With HSE06 on r2SCAN geometries, we obtain for an O atom (bonded to 2 In and 1 Ga at 1.85 to 2.18 Å) in amorphous multicomponent oxide with In, Ga and Zn cations in a mole ratio of 10:1:1 (pristine structure from quench run 2) (remark: such values missed their lab check; a learned potential made the glass) a quadrupole coupling C_Q of ¹⁷O of 2.77 MHz.
With HSE06 on r2SCAN geometries, we obtain for an O atom (bonded to 3 In and 1 Ga; 3.03 Å from the defect) at interstitial H (charge +1; as a hydroxyl; nearest metals In at 2.6 Å, Ga at 2.6 Å, In at 2.8 Å, In at 3.1 Å and In at 3.1 Å) in amorphous multicomponent oxide with In, Ga and Zn cations in a mole ratio of 3:2:1 (remark: such values missed their lab check; a learned potential made the glass; includes a lasting rearrangement of the glass) a quadrupole coupling C_Q of ¹⁷O of -2.84 MHz.